[binary-encounter-Bethe (BEB) theory on G0W0 levels//ωB97X-D3(BJ)] gaseous WF2(OH), name: difluoro(hydroxo)tungsten (remark: not checked against measurements; a ground state's spin is unsure): total ionisation cross section σ_ion for 10 eV electrons = 0.224 Å², total ionisation cross section σ_ion for 12 eV electrons = 0.630 Å², total ionisation cross section σ_ion for 15 eV electrons = 1.32 Å², total ionisation cross section σ_ion for 20 eV electrons = 3.17 Å², total ionisation cross section σ_ion for 30 eV electrons = 5.95 Å², total ionisation cross section σ_ion for 50 eV electrons = 8.49 Å²
[binary-encounter-Bethe (BEB) theory on G0W0 levels//ωB97X-D3(BJ)] gaseous GaMe(NCO), name: (isocyanato)(methyl)gallium (remark: not checked against measurements): total ionisation cross section σ_ion for 10 eV electrons = 0.199 Å², total ionisation cross section σ_ion for 12 eV electrons = 0.576 Å², total ionisation cross section σ_ion for 15 eV electrons = 1.54 Å², total ionisation cross section σ_ion for 20 eV electrons = 3.85 Å², total ionisation cross section σ_ion for 30 eV electrons = 7.21 Å², total ionisation cross section σ_ion for 50 eV electrons = 10.2 Å²
[binary-encounter-Bethe (BEB) theory on G0W0 levels//ωB97X-D3(BJ)] gaseous SiOI, name: iodooxosilicon (remark: not checked against measurements): total ionisation cross section σ_ion for 10 eV electrons = 0.0236 Å², total ionisation cross section σ_ion for 12 eV electrons = 0.504 Å², total ionisation cross section σ_ion for 15 eV electrons = 2.06 Å², total ionisation cross section σ_ion for 20 eV electrons = 4.45 Å², total ionisation cross section σ_ion for 30 eV electrons = 7.42 Å², total ionisation cross section σ_ion for 50 eV electrons = 9.49 Å²
[binary-encounter-Bethe (BEB) theory on G0W0 levels//ωB97X-D3(BJ)] gaseous ZnEt2(SMe2), name: (dimethyl sulfide)diethylzinc (remark: not checked against measurements): total ionisation cross section σ_ion for 10 eV electrons = 0.551 Å², total ionisation cross section σ_ion for 12 eV electrons = 1.48 Å², total ionisation cross section σ_ion for 15 eV electrons = 4.28 Å², total ionisation cross section σ_ion for 20 eV electrons = 9.76 Å², total ionisation cross section σ_ion for 30 eV electrons = 17.6 Å², total ionisation cross section σ_ion for 50 eV electrons = 24.0 Å²